DFT results

Crystal  Space group  Method  Remark  Result
NaSmSe2  R-3m  HSE06  4f levels left out  calculated least direct gap 3.42 eV
Li4Br3Cl  Pm-3m  r²SCAN+rVV10  -  energy of formation -1.82 eV/atom